Crystal & Symmetry & Theory & ΔEf [eV atom⁻¹] \\
\hline
RhSb3S8 & No. 166 & r2SCAN+rVV10 & -0.29 \\